First-principles data

At the r2SCAN+rVV10 level, RbKTl2I4 [P2/m] shows a Rb 4p PDOS per atom integrated over occupied states of 6.0, a barycentre of the filled part of the Rb 4p band referenced to the valence band edge Ev of -9.90 eV, a K 3p PDOS per atom integrated over occupied states of 6.0, a barycentre of the filled part of the K 3p band referenced to the valence band edge Ev of -12.91 eV, a Tl 6s PDOS per atom integrated over occupied states of 2.0 and a barycentre of the filled part of the Tl 6s band referenced to the valence band edge Ev of -3.72 eV. At the DFT (r2SCAN) level, MgMn₃Rh₃P₄ [P-6m2] shows a Mn 3d PDOS per atom integrated over occupied states of 5.7, a Mn 3d-band center vs. EF (occupied states) of -2.86 eV, a Rh 4d PDOS per atom integrated over occupied states of 8.3, a Rh 4d-band center vs. EF (occupied states) of -3.49 eV, a P 3p PDOS per atom integrated over occupied states of 3.8 and a P 3p-band center vs. EF (occupied states) of -4.94 eV. According to DFT (r2SCAN), Zr₅Bi [Cmmm] has a Zr 4d PDOS per atom integrated over occupied states of 3.1, a Zr 4d-band center vs. EF (occupied states) of -1.43 eV, a Bi 6s PDOS per atom integrated over occupied states of 1.6, a Bi 6s-band center vs. EF (occupied states) of -11.87 eV, a Bi 6p PDOS per atom integrated over occupied states of 3.6 and a Bi 6p-band center vs. EF (occupied states) of -3.74 eV. According to r2SCAN+U, Li₅Ni₃Sn₂O₁₀ [P-1] has an O 2p PDOS per atom integrated over occupied states of 5.2 and a barycentre of the filled part of the O 2p band referenced to the valence band edge Ev of -2.83 eV. According to DFT (r2SCAN), LaPdZn₂Si [Imm2] has a La 5d PDOS per atom integrated over occupied states of 2.5, a La 5d-band center vs. EF (occupied states) of -2.25 eV, a La 4f PDOS per atom integrated over occupied states of 0.2, a La 4f-band center vs. EF (occupied states) of -1.85 eV, a Pd 4d PDOS per atom integrated over occupied states of 9.4 and a Pd 4d-band center vs. EF (occupied states) of -3.25 eV. According to DFT (r2SCAN), Zr₂VGe₂ [P4/mbm] has a Ge 4p PDOS per atom integrated over occupied states of 3.0 and a Ge 4p-band center vs. EF (occupied states) of -3.41 eV. At the DFT (r2SCAN) level, BaAu2In2 [Pnma] shows a Ba 5p PDOS per atom integrated over occupied states of 6.0, a Ba 5p-band center vs. EF (occupied states) of -13.80 eV, an Au 5d PDOS per atom integrated over occupied states of 9.7, an Au 5d-band center vs. EF (occupied states) of -4.71 eV, an In 5s PDOS per atom integrated over occupied states of 1.4 and an In 5s-band center vs. EF (occupied states) of -5.35 eV. According to DFT (r2SCAN), SrSO₄ [P2₁/c] has a S 3p PDOS per atom integrated over occupied states of 1.2, a barycentre of the filled part of the S 3p band referenced to the valence band edge Ev of -5.95 eV, an O 2p PDOS per atom integrated over occupied states of 4.9 and a barycentre of the filled part of the O 2p band referenced to the valence band edge Ev of -2.64 eV. According to DFT (r2SCAN), BaSrTi₂OSe₂F₂ [I4mm] has a Ba 5p PDOS per atom integrated over occupied states of 5.9, a Ba 5p-band center vs. EF (occupied states) of -14.77 eV, a Ti 3d PDOS per atom integrated over occupied states of 2.7, a Ti 3d-band center vs. EF (occupied states) of -2.24 eV, an O 2p PDOS per atom integrated over occupied states of 5.0 and an O 2p-band center vs. EF (occupied states) of -6.47 eV. According to r2SCAN+rVV10, Tl₃La₃US₈ [R-3m] has a Tl 6s PDOS per atom integrated over occupied states of 1.9, a barycentre of the filled part of the Tl 6s band referenced to the valence band edge Ev of -4.66 eV, a Tl 6p PDOS per atom integrated over occupied states of 0.9, a La 5d PDOS per atom integrated over occupied states of 1.7, a La 4f PDOS per atom integrated over occupied states of 0.2 and a barycentre of the filled part of the La 4f band referenced to the valence band edge Ev of -2.08 eV. According to r2SCAN+rVV10, ZrTe₃ [Cmcm] has a Zr 4d PDOS per atom integrated over occupied states of 3.0, a Zr 4d-band center vs. EF (occupied states) of -2.38 eV, a Te 5s PDOS per atom integrated over occupied states of 1.8, a Te 5s-band center vs. EF (occupied states) of -11.10 eV, a Te 5p PDOS per atom integrated over occupied states of 4.2 and a Te 5p-band center vs. EF (occupied states) of -2.72 eV. At the r2SCAN+rVV10 level, RbAgScBr5 [C2/c] shows a Rb 4p PDOS per atom integrated over occupied states of 6.0, a barycentre of the filled part of the Rb 4p band referenced to the valence band edge Ev of -9.68 eV, an Ag 4d PDOS per atom integrated over occupied states of 9.9, a barycentre of the filled part of the Ag 4d band referenced to the valence band edge Ev of -2.06 eV, a Sc 3d PDOS per atom integrated over occupied states of 1.5 and a Br 4p PDOS per atom integrated over occupied states of 5.5. According to DFT (r2SCAN), La₆UO₁₂ [R-3] has a La 5d PDOS per atom integrated over occupied states of 1.1, a barycentre of the filled part of the La 5d band referenced to the valence band edge Ev of -1.77 eV, a La 4f PDOS per atom integrated over occupied states of 0.2, a barycentre of the filled part of the La 4f band referenced to the valence band edge Ev of -0.82 eV, a U 6d PDOS per atom integrated over occupied states of 1.7 and a barycentre of the filled part of the U 6d band referenced to the valence band edge Ev of -3.01 eV. According to DFT (r2SCAN), FeCoB₂ [Pmn2₁] has a Fe 3d PDOS per atom integrated over occupied states of 6.7, a Fe 3d-band center vs. EF (occupied states) of -2.95 eV, a Co 3d PDOS per atom integrated over occupied states of 7.8, a Co 3d-band center vs. EF (occupied states) of -2.46 eV, a B 2p PDOS per atom integrated over occupied states of 2.7 and a B 2p-band center vs. EF (occupied states) of -5.76 eV. At the r2SCAN+rVV10 level, HgSbAs [P3m1] shows a Hg 5d PDOS per atom integrated over occupied states of 9.9, a Hg 5d-band center vs. EF (occupied states) of -7.21 eV, a Sb 5s PDOS per atom integrated over occupied states of 1.8, a Sb 5s-band center vs. EF (occupied states) of -9.39 eV, a Sb 5p PDOS per atom integrated over occupied states of 3.2 and a Sb 5p-band center vs. EF (occupied states) of -3.80 eV. At the DFT (r2SCAN) level, ScHfSi₄ [Amm2] shows a Sc 3d PDOS per atom integrated over occupied states of 2.1, a Sc 3d-band center vs. EF (occupied states) of -2.21 eV, a Hf 5d PDOS per atom integrated over occupied states of 3.4, a Hf 5d-band center vs. EF (occupied states) of -2.95 eV, a Si 3p PDOS per atom integrated over occupied states of 2.8 and a Si 3p-band center vs. EF (occupied states) of -3.65 eV. At the DFT (r2SCAN) level, Sr₈Cu₃In₄N₅ [Immm] shows a N 2p PDOS per atom integrated over occupied states of 4.7 and a N 2p-band center vs. EF (occupied states) of -2.48 eV. According to r2SCAN+rVV10, Ba₂AgGaN [P2₁/m] has a Ga 4p PDOS per atom integrated over occupied states of 2.0, a Ga 4p-band center vs. EF (occupied states) of -2.33 eV, a N 2p PDOS per atom integrated over occupied states of 4.5 and a N 2p-band center vs. EF (occupied states) of -2.51 eV. According to DFT (r2SCAN), VPd₄Ag [Pmmm] has a V 3d PDOS per atom integrated over occupied states of 3.7, a V 3d-band center vs. EF (occupied states) of -1.88 eV, a Pd 4d PDOS per atom integrated over occupied states of 9.3, a Pd 4d-band center vs. EF (occupied states) of -2.79 eV, an Ag 4d PDOS per atom integrated over occupied states of 9.8 and an Ag 4d-band center vs. EF (occupied states) of -4.48 eV. At the r2SCAN+rVV10 level, C₁₅H₁₂N₄OS [P-1] shows a C 2p PDOS per atom integrated over occupied states of 2.6, a barycentre of the filled part of the C 2p band referenced to the valence band edge Ev of -5.74 eV, a H 1s PDOS per atom integrated over occupied states of 0.6, a barycentre of the filled part of the H 1s band referenced to the valence band edge Ev of -6.72 eV, an O 2p PDOS per atom integrated over occupied states of 4.2 and a barycentre of the filled part of the O 2p band referenced to the valence band edge Ev of -5.23 eV. At the r2SCAN+rVV10 level, CsHgAsSe₃ [P2₁/c] shows a Cs 5p PDOS per atom integrated over occupied states of 6.0, a barycentre of the filled part of the Cs 5p band referenced to the valence band edge Ev of -8.05 eV, a Hg 5d PDOS per atom integrated over occupied states of 9.9, a barycentre of the filled part of the Hg 5d band referenced to the valence band edge Ev of -6.47 eV, an As 4s PDOS per atom integrated over occupied states of 1.8 and a barycentre of the filled part of the As 4s band referenced to the valence band edge Ev of -10.53 eV. At the DFT (r2SCAN) level, Cu₆AuGe₂ [P-62m] shows a Cu 3d PDOS per atom integrated over occupied states of 9.8, a Cu 3d-band center vs. EF (occupied states) of -3.28 eV, an Au 5d PDOS per atom integrated over occupied states of 9.7, an Au 5d-band center vs. EF (occupied states) of -5.10 eV, a Ge 4s PDOS per atom integrated over occupied states of 1.6 and a Ge 4s-band center vs. EF (occupied states) of -9.03 eV. At the DFT (r2SCAN) level, Cr₂VS₄ [Pbam] shows a Cr 3d PDOS per atom integrated over occupied states of 4.8, a Cr 3d-band center vs. EF (occupied states) of -3.05 eV, a V 3d PDOS per atom integrated over occupied states of 3.8, a V 3d-band center vs. EF (occupied states) of -1.67 eV, a S 3p PDOS per atom integrated over occupied states of 4.7 and a S 3p-band center vs. EF (occupied states) of -4.07 eV. At the DFT (r2SCAN) level, K4IrO5 [I4] shows a K 3p PDOS per atom integrated over occupied states of 5.9, a barycentre of the filled part of the K 3p band referenced to the valence band edge Ev of -13.08 eV, an Ir 5d PDOS per atom integrated over occupied states of 6.1, a barycentre of the filled part of the Ir 5d band referenced to the valence band edge Ev of -4.95 eV, an O 2p PDOS per atom integrated over occupied states of 5.0 and a barycentre of the filled part of the O 2p band referenced to the valence band edge Ev of -2.64 eV. At the DFT (r2SCAN) level, Y₄NiGa₁₂ [Im-3m] shows an Y 4d PDOS per atom integrated over occupied states of 2.4, an Y 4d-band center vs. EF (occupied states) of -2.81 eV, a Ni 3d PDOS per atom integrated over occupied states of 8.9, a Ni 3d-band center vs. EF (occupied states) of -2.32 eV, a Ga 4s PDOS per atom integrated over occupied states of 1.1 and a Ga 4s-band center vs. EF (occupied states) of -6.41 eV. At the DFT (r2SCAN) level, Ti₆Zn₅Sn [Cmmm] shows a Ti 3d PDOS per atom integrated over occupied states of 3.1, a Ti 3d-band center vs. EF (occupied states) of -1.63 eV, a Zn 3d PDOS per atom integrated over occupied states of 9.9, a Zn 3d-band center vs. EF (occupied states) of -7.35 eV, a Sn 5s PDOS per atom integrated over occupied states of 1.5 and a Sn 5s-band center vs. EF (occupied states) of -8.36 eV. At the DFT (r2SCAN) level, LaCoIrGe₂ [I-4m2] shows an Ir 5d PDOS per atom integrated over occupied states of 8.1, an Ir 5d-band center vs. EF (occupied states) of -3.11 eV, a Ge 4s PDOS per atom integrated over occupied states of 1.4, a Ge 4s-band center vs. EF (occupied states) of -9.36 eV, a Ge 4p PDOS per atom integrated over occupied states of 2.9 and a Ge 4p-band center vs. EF (occupied states) of -3.61 eV. At the r2SCAN+rVV10 level, Na₂SnCl₆ [P2₁/c] shows a Sn 5s PDOS per atom integrated over occupied states of 1.0, a barycentre of the filled part of the Sn 5s band referenced to the valence band edge Ev of -7.49 eV, a Sn 5p PDOS per atom integrated over occupied states of 1.8, a Cl 3p PDOS per atom integrated over occupied states of 5.5 and a barycentre of the filled part of the Cl 3p band referenced to the valence band edge Ev of -1.21 eV. At the DFT (r2SCAN) level, Mg₃PdAg₂ [P-3m1] shows a Pd 4d PDOS per atom integrated over occupied states of 9.7, a Pd 4d-band center vs. EF (occupied states) of -3.01 eV, an Ag 4d PDOS per atom integrated over occupied states of 9.9 and an Ag 4d-band center vs. EF (occupied states) of -5.45 eV. According to DFT (r2SCAN), MgHf₂Pt₃ [Imma] has a Hf 5d PDOS per atom integrated over occupied states of 3.0, a Hf 5d-band center vs. EF (occupied states) of -3.63 eV, a Pt 5d PDOS per atom integrated over occupied states of 9.0 and a Pt 5d-band center vs. EF (occupied states) of -4.01 eV. At the DFT (r2SCAN) level, Mg6IrAu5 [Cmmm] shows an Ir 5d PDOS per atom integrated over occupied states of 8.7, an Ir 5d-band center vs. EF (occupied states) of -2.10 eV, an Au 5d PDOS per atom integrated over occupied states of 9.8 and an Au 5d-band center vs. EF (occupied states) of -5.10 eV. At the DFT (r2SCAN) level, NdMgNi₄H₄ [Pmn2₁] shows a Nd 5d PDOS per atom integrated over occupied states of 2.6, a Nd 5d-band center vs. EF (occupied states) of -3.51 eV, a Ni 3d PDOS per atom integrated over occupied states of 8.9, a Ni 3d-band center vs. EF (occupied states) of -2.03 eV, a H 1s PDOS per atom integrated over occupied states of 1.3 and a H 1s-band center vs. EF (occupied states) of -6.58 eV.